AuBi2 (Fm-3m), (111) surface, 12.3 Å film by MACE-MPA-0 (machine-learned potential) => surface energy 0.31 J/m²
β-Si3N4 (P63/m), (0001) surface, 7.3 Å film by SCAN (remark: doubtful: it includes the strain energy of another functional's geometry) => surface energy 3.02 J/m²; vs measured: Si3N4 (phase not stated): mean surface energy = 1.8 J/m² (powder, clean, not oxidised)
2H-Au (10-10) surface, 10.1 Å thick film by PET-OMat-S (machine-learned potential) => surface energy 0.65 J/m²; vs measured: Au (fcc, Fm-3m): mean surface energy = 1.4 J/m² (solid surface tension)
CuRuBC (010) surface (Amm2), 5.3 Å thick film by DFT (PBEsol) => surface energy 2.01 J/m²
NiPtCo (110) surface (I4mm), 7.4 Å thick film by PET-OMat-S (machine-learned potential) => surface energy 2.18 J/m²
Nb2AsP (010) surface (Imm2), 3.4 Å thick film by DFT (PBEsol) => surface energy 2.12 J/m²
Mo2W3 (100) surface (C2/m), 10.6 Å thick film by PET-OMAD-S (machine-learned potential) => surface energy 3.67 J/m²
Al2Ga2GeO8 (001) surface (C2/m), 22.9 Å thick film by DFT (PBEsol) => surface energy 1.55 J/m²
ZrWSi2 (010) surface (Pmc21), 5.0 Å thick film by DFT (PBEsol) => surface energy 2.09 J/m²
Ni2GeSi (110) surface (Pmm2), 6.8 Å thick film by MACE-MPA-0 (machine-learned potential) => surface energy 0.83 J/m²
CuAl2 (001) surface (P2/m), 13.1 Å thick film by DFT-LDA (remark: doubtful: it includes the strain energy of another functional's geometry) => surface energy 1.17 J/m²
AlGaNAs (11-20) surface (P3m1), 5.3 Å thick film by PET-MAD-S 1.6 (machine-learned potential) => surface energy 0.45 J/m²
Zn2Cd3S3Se2 (11-20) surface (R3m), 4.0 Å thick film by PET-MAD-S 1.6+D3(BJ) (machine-learned potential) => surface energy 0.45 J/m²
GaInAsSb (11-20) surface (R3m), 6.4 Å thick film by DFT (PBE) (remark: doubtful: it includes the strain energy of another functional's geometry) => surface energy 0.30 J/m²
sudburyite (PdSb) (P63/mmc), (11-20) surface, 4.1 Å thick film by DFT-LDA => surface energy 0.84 J/m²
HfTiCN (11-20) surface (R3m), 7.8 Å thick film by DFT (PBEsol) => surface energy 3.35 J/m²
Te (Cmmm), (100) surface, 4.5 Å film by DFT-LDA => surface energy 0.55 J/m²
Co2Fe3 (010) surface (Fmmm), 7.9 Å thick film by PET-OMat-S (machine-learned potential) => surface energy 2.37 J/m²
AlGaSb2 (010) surface (Cm), 11.2 Å thick film by PET-OMat-S (machine-learned potential) => surface energy 0.26 J/m²
GeSi2N4 (P21/m), (010) surface, 5.9 Å film by DFT-LDA (remark: doubtful: it includes the strain energy of another functional's geometry) => surface energy 2.73 J/m²
fcc Ti (110) surface, 5.7 Å thick film by MEAM (force field) => surface energy 2.25 J/m²; vs measured: Ti (phase not stated): mean surface energy = 1.7 J/m² (high temperature, printed temperature unit doubtful)
zinc-blende GaP (110) surface (F-43m), 3.8 Å thick film by rSCAN => surface energy 0.70 J/m²; vs measured: surface energy = 0.94 J/m² ((110) face, fracture energy, fracture experiments)
AuAg3 (P63/mmc), (0001) surface, 7.1 Å film by PET-MAD-S 1.6 (machine-learned potential) => surface energy 0.91 J/m²
AgCuAs2S2 (Pmn21), (100) surface, 3.9 Å film by PET-OMat-S (machine-learned potential) => surface energy 0.25 J/m²